DFT results

Crystal & Space group & Functional & Volume [Å³ per atom] \\
\hline
tetragonal SrPdSi$_3$ & I4mm, No. 107 & HSE06 & 18.5 \\
ZnNbPt2 & P4/mmm & LAK & 15.9 \\